Formula	Symmetry	Functional	net magnetic moment μ [μ_B/atom]
tetragonal FePd2Cu	#139	r2SCAN	1.0
T2-V5SiB2	-	PBE	0.0
tetragonal lanthanum oxybromide (LaOBr)	#129	r2SCAN+rVV10	0.0
trigonal barium metatantalate (BaTa2O6)	#162	PBE	0.0
LaNbO4	I41/amd	r2SCAN+rVV10	0.0
Li7CuF9	Fmm2	r2SCAN	0.0
NaCuMn3Se4	Pmm2	r2SCAN	0.0
monoclinic Mn3Sb2S6	#5	r2SCAN+rVV10	0.0
orthorhombic BaPbAu2Se4	#23	r2SCAN+rVV10	0.0
monoclinic PbCu2Sc2O5	#12	r2SCAN+rVV10	0.0
monoclinic Ca2Rh2In	#15	r2SCAN	0.0
hexagonal Rh3TlPb2	#191	r2SCAN	0.0